Calculations on a (100)-oriented Al5P2AsSb2 surface (#44) (film thickness 8.2 Å) with optB86b-vdW (remark: doubtful: it includes the strain energy of another functional's geometry) yield a specific surface energy of 0.82 J/m^2. With PET-OMat-S (machine-learned potential), we obtain for the (11-20) surface of CaZnAsH (R-3m) (8.2 Å film) a specific surface energy of 0.58 J/m^2. Calculations on a (110) slab of Nb-Mo compound Nb5Mo (#123) (film thickness 9.2 Å) with MACE-MPA-0 (machine-learned potential) yield a specific surface energy of 2.19 J/m^2. With HSE12s, we obtain for a (11-20) slab of Pd-Ni-Sn compound PdNiSn2 (#164) (film thickness 8.0 Å) (remark: doubtful: it includes the strain energy of another functional's geometry) a specific surface energy of 1.20 J/m^2. With r²SCAN, we obtain for a (100)-oriented CsK2AsO4 surface (#121) (film thickness 12.7 Å) a specific surface energy of 0.36 J/m^2. Calculations on a (010) slab of Ag-Cu compound AgCu5 (#65) (film thickness 5.5 Å) with BEEF-vdW (remark: doubtful: it includes the strain energy of another functional's geometry) yield a specific surface energy of 1.44 J/m^2. Calculations on a (010) slab of Ti-W compound TiW3 (#71) (film thickness 4.4 Å) with r²SCAN+SOC yield a specific surface energy of 3.07 J/m^2. With r²SCAN+SOC, we obtain for the (10-10) surface of Mg6Pt2Ag (P-3m1) (11.9 Å film) (remark: doubtful: it includes the strain energy of another functional's geometry) a specific surface energy of 1.15 J/m^2. Calculations on the (110) surface of BaZn2 (Imma) (10.5 Å film) with HSE (remark: doubtful: it includes the strain energy of another functional's geometry) yield a specific surface energy of 0.57 J/m^2. Calculations on the (100) surface of TiNb2Mo3 (Cmm2) (9.5 Å film) with r²SCAN+SOC (remark: doubtful: it includes the strain energy of another functional's geometry) yield a specific surface energy of 2.88 J/m^2. Calculations on a (100) slab of Ba2MgF6 (barium magnesium fluoride) (#139) (film thickness 8.0 Å) with HSE yield a specific surface energy of 0.44 J/m^2. With HSEsol, we obtain for a (110)-oriented Ru2GeSi surface (#225) (film thickness 8.4 Å) (remark: doubtful: it includes the strain energy of another functional's geometry) a specific surface energy of 1.94 J/m^2. Calculations on a (110) slab of Ta-Rh compound Ta8Rh (#139) (film thickness 13.6 Å) with HSE (remark: doubtful: it includes the strain energy of another functional's geometry) yield a specific surface energy of 2.90 J/m^2. Calculations on a (100)-oriented GaAlBAs3 surface (#44) (film thickness 5.6 Å) with HSE (remark: doubtful: it includes the strain energy of another functional's geometry) yield a specific surface energy of 0.83 J/m^2. Calculations on the (001) surface of Zr2N (I41/amd) (9.5 Å film) with GGA-PBEsol yield a specific surface energy of 1.91 J/m^2. Calculations on the (110) surface of Ti3MoGa2 (P4/mmm) (4.5 Å film) with r²SCAN yield a specific surface energy of 2.00 J/m^2. With r²SCAN, we obtain for a (001) slab of W3GaAl3Ge2 (tungsten gallium aluminum germanide) (#5) (film thickness 20.0 Å) a specific surface energy of 2.06 J/m^2. Calculations on a (110)-oriented Pd4SiP surface (#141) (film thickness 6.0 Å) with MS-PBEl (remark: doubtful: it includes the strain energy of another functional's geometry) yield a specific surface energy of 0.99 J/m^2. Calculations on the (110) surface of Fe3Ge (Fm-3m) (6.0 Å film) with GGA-PBEsol yield a specific surface energy of 2.18 J/m^2. With HSE, we obtain for a (100) slab of Rh-Cu-Ga compound Rh3CuGa4 (#139) (film thickness 4.0 Å) (remark: doubtful: it includes the strain energy of another functional's geometry) a specific surface energy of 1.44 J/m^2. With GGA-PBEsol, we obtain for the (100) surface of K2CdGeO4 (I-4) (11.8 Å film) a specific surface energy of 0.46 J/m^2. With PET-OMat-S (machine-learned potential), we obtain for a (11-20)-oriented CaAl2Si2-type BaMg2As2 surface (film thickness 6.7 Å) a specific surface energy of 0.63 J/m^2. With LDA, we obtain for a (010)-oriented BeGeN2 surface (#33) (film thickness 14.8 Å) (remark: doubtful: it includes the strain energy of another functional's geometry) a specific surface energy of 2.51 J/m^2. Calculations on the (11-20) surface of CaHg2 (P6/mmm) (12.2 Å film) with LDA (remark: doubtful: it includes the strain energy of another functional's geometry) yield a specific surface energy of 0.97 J/m^2. Calculations on a (10-11) slab of Zr-Ta-Ir-Ga compound ZrTa2Ir2Ga2 (#166) (film thickness 11.1 Å) with HISS (remark: doubtful: it includes the strain energy of another functional's geometry) yield a specific surface energy of 2.63 J/m^2. With r²SCAN, we obtain for a (100)-oriented Ag2HgSiSe4 surface (#121) (film thickness 11.7 Å) a specific surface energy of 0.40 J/m^2. With PET-OMAD-S (machine-learned potential), we obtain for a (11-20) slab of HfTa2NbC4 (hafnium tantalum niobium carbide) (#160) (film thickness 4.8 Å) a specific surface energy of 3.67 J/m^2. With HSE, we obtain for the (10-10) surface of YNiSn (P-62m) (6.2 Å film) (remark: doubtful: it includes the strain energy of another functional's geometry) a specific surface energy of 1.46 J/m^2. With HSE, we obtain for the (10-10) surface of HfRhGe (P-62m) (11.3 Å film) (remark: doubtful: it includes the strain energy of another functional's geometry) a specific surface energy of 2.46 J/m^2. With r²SCAN, we obtain for a (100)-oriented TlSbO4 surface (#65) (film thickness 10.3 Å) a specific surface energy of 1.89 J/m^2. Calculations on a (101) slab of Zr-Al-Pb compound Zr5AlPb2 (#140) (film thickness 4.9 Å) with MACE-MPA-0 (machine-learned potential) yield a specific surface energy of 1.29 J/m^2. Calculations on a (0001) slab of Ti-Nb-Pt compound Ti4Nb3Pt2 (#164) (film thickness 8.4 Å) with GGA-PBEsol yield a specific surface energy of 3.80 J/m^2.